Simulation summary

* amorphous indium gallium zinc oxide with an atomic ratio of In:Ga:Zn = 2:1:3, In atom (bonded to 6 O; 2.74 Å from the defect) (the higher in coupling of 2 such) at interstitial H (charge -1; as a hydroxyl; nearest metals Zn at 2.4 Å, Ga at 2.5 Å, In at 2.7 Å, In at 2.7 Å and In at 2.7 Å): HSE06 on r²SCAN geometries (remark: such values missed their lab check, which had only other elements; a learned potential made the glass; metals trap two of the electrons, and in HSE06 such forms are almost never as stable as charge +1; includes a lasting rearrangement of the glass) ¹¹⁵In C_Q 124 MHz
* bare Si(001)-2×1, band of the twist of SiH2 bonded to two Si (mixed with the wag of SiH2 bonded to two Si; one mode per cell) at the reacting site after the step Si2H6(g) → Si2H5* + H* (at the two atoms of one dimer (bare Si and bare Si)), slab model with a cell area of 2.4 nm²: rev-vdW-DF2 (remark: not checked against measurements; the product may have lower forms) IR intensity per cell with the field normal to the surface 0.2 km/mol
* MoO2Cl2 adsorbed on amorphous HfO2 with 6.7 OH per nm², coverage 0.84 per nm², intact: ωB97M-V//r²SCAN+rVV10 (remark: not checked against measurements; one small patch, and a learned potential made the glass) energy of adsorption, negative when adsorption is favorable -1.87 eV
* freestanding (001)-oriented rutile TiO2 (P42/mnm) film 10 cation layers thick, 2×2 lateral supercell (A = 84 Å²), top and bottom surfaces each carrying 8 H2O: LDA on r²SCAN+rVV10 geometries (remark: not checked against measurements; sensitive to the arrangement of H) vacuum-level difference ΔE_vac between the two sides (absolute value) 0.01 eV
* monoclinic P21/c HfO2 co-doped with In (6.25%) and Nb (6.25%) on the cation sublattice, zero stress, one Hf28In2Nb2O64 special quasirandom structure (SQS): r²SCAN+rVV10 (remark: not checked against measurements) mean electronic dielectric constant 4.69
* gas-phase reaction Ru(EtCp)(dmpd) + NH3 → Ru(EtCp)(NH2) + Hdmpd, dmpd: 2,4-dimethylpentadienyl: ωB97M(2)//PBE0-D3(BJ) (remark: not checked against measurements; the saddle lies below the separated products; the barrier from the reactants' complex may be much higher) enthalpy of activation at 298 K (one step, relative to separated reactants) 107.9 kJ mol⁻¹
* amorphous phase of InGaZnO4 (3 K/ps quench), O atom (bonded to 3 In and 1 Ga; 2.76 Å from the defect) at interstitial H (charge -1; as H on metal; nearest metals Zn at 1.7 Å, In at 2.0 Å, Ga at 2.4 Å, Zn at 3.0 Å and Ga at 3.1 Å): LAK on r²SCAN geometries (remark: such values missed their lab check; a learned potential made the glass; usually not the lowest form at this charge) ¹⁷O NMR quadrupolar coupling parameter C_Q -2.39 MHz
* HCHO adsorbed on Al-terminated RuAl(100): r²SCAN+rVV10//rev-vdW-DF2 (remark: the same calculation in rev-vdW-DF2 missed its lab check) E_ad (negative = bound) -1.84 eV, formation energy E_f with respect to gaseous CH4, H2O and H2 0.77 eV
* a 4-atom In cluster on TiN(111), with a full layer of O in the places of the next N, unreacted with the surface: r²SCAN+rVV10 (remark: this method missed its lab check; an idealized termination) energy of the heaped or upright form less the flat-lying form 0.83 eV
* Ta2N (P-3m1), randomly placed Ta vacancies, 6.1 per 100 lattice sites, or 9% of the Ta sites, atoms at rest, averaged over directions: PBEsol + Kubo-Greenwood (remark: not checked against measurements) ρ_res 124 uOhm cm, ρ_res/c (c = defect concentration) 20 μΩ cm per % of sites
* beta-LiSn (No. 141), crystal structure from r2SCAN: r²SCAN + spin-orbit coupling mean Fermi velocity v_F 9.01 ×10⁵ m/s
* amorphous Al2O3 with 7.2×10¹⁴ OH/cm², reaction [C6H6N]* + MoOCl4 → Cl* + [C6H6N]MoOCl3 at a full inhibitor layer of aniline (bound by aniline + OH* → C6H6N* + H2O; 4.5 per nm²), 1.11 nm² periodic slab model: rev-vdW-DF2//r²SCAN+rVV10 (remark: not checked against measurements; a higher saddle may lie on the way; from a constrained structure, not a true saddle; one patch of a glass that a learned potential made; the constraint may raise the top; the slab has a lower form) saddle-point energy relative to the isolated reactants 3.07 eV